Calculated properties

We ran the filling of voids (r2SCAN) on silicon telluride (Si2Te3) (C2/m) (element: Li) and found that its Li atoms taken up per formula unit is 2.